First-principles data

At the rSCAN level, La5Ga4 (C2/m) shows a computed band-gap energy of 0.00 eV.

At the M06-2X level, monoclinic AsB₄P₂Sb (Pm) (+4.5% shear strain between [010] and [001]) shows a computed band-gap energy of 3.10 eV.

According to HSE06, trigonal Ag₄Au₅Bi (P3m1) has a computed band-gap energy of 0.00 eV.

According to evGW@r²SCAN, rhombohedral Ag₃KRb₂Sb₂ (R3̄m) (+2% biaxial strain in the (10-10) plane, other dimensions held) has a computed band-gap energy of 2.17 eV.